DFT results

| Formula | System | Functional | Remark | Electric quadrupole coupling constant C_Q of the O-17 nucleus [MHz] |
|---|---|---|---|---|
| a-InGaZnO$_4$ at a low density of 5.24 g/cm³ | O atom (bonded to 2 In, 1 Ga and 1 Zn; 3.28 Å from the defect) at an O vacancy holding one H (charge +1; as H on metal; the missing O was bonded to 2 In and 1 Ga; nearest metals In at 2.0 Å, Ga at 2.0 Å, In at 2.1 Å, Ga at 3.0 Å and In at 3.5 Å) | LAK on r²SCAN geometries | such values missed their lab check; a learned potential made the glass | -1.97 |